DFT results

Co$_5$Ga$_6$Ru in #65 | r2SCAN | nearest neighbours (Co–Ga): 2.46 Å | nearest neighbours (Ru–Ga): 2.52 Å
La$_5$O$_2$Zn$_2$ in #46 | r2SCAN+rVV10 | nearest neighbours (La–O): 2.29 Å | nearest neighbours (La–Zn): 2.98 Å
Cu$_2$F$_2$SSr$_2$Te in #99 | r2SCAN | nearest neighbours (Cu–S): 2.41 Å | nearest neighbours (Sr–F): 2.47 Å | nearest neighbours (Cu–Te): 2.67 Å
AgAl$_5$Ga$_2$ in #139 | r2SCAN | nearest neighbours (Ag–Al): 2.84 Å | nearest neighbours (Al–Al): 2.84 Å | nearest neighbours (Ga–Al): 2.84 Å
Cu$_2$Te$_4$Tl$_2$U in #12 | r2SCAN+rVV10 | nearest neighbours (Cu–Te): 2.63 Å | nearest neighbours (U–Te): 3.05 Å | nearest neighbours (Tl–Te): 3.40 Å
SrAu3Si2 in C2/m | r2SCAN | nearest neighbours (Si–Si): 2.38 Å | nearest neighbours (Au–Si): 2.43 Å | nearest neighbours (Sr–Au): 3.18 Å
AlCu$_2$Hf in #194 | r2SCAN | nearest neighbours (Cu–Al): 2.51 Å | nearest neighbours (Cu–Hf): 2.69 Å
MnAu2I4 in I-42m | r2SCAN+U+rVV10 | nearest neighbours (Mn–I): 2.73 Å | nearest neighbours (Au–I): 2.78 Å
BaSrMgRh in R3m | r2SCAN+rVV10 | nearest neighbours (Mg–Rh): 2.61 Å | nearest neighbours (Sr–Mg): 3.30 Å | nearest neighbours (Ba–Rh): 3.39 Å
C$_4$H$_{12}$GaNO in #14 | r2SCAN+rVV10 | nearest neighbours (H–C): 1.09 Å | nearest neighbours (N–O): 1.43 Å | nearest neighbours (Ga–O): 1.90 Å
CaPb(CO3)2 in R-3 | r2SCAN | nearest neighbours (C–O): 1.29 Å | nearest neighbours (Ca–O): 2.33 Å | nearest neighbours (Pb–O): 2.59 Å
Ni$_5$Sc$_4$Zr in #123 | r2SCAN | nearest neighbours (Zr–Ni): 2.71 Å | nearest neighbours (Sc–Ni): 2.72 Å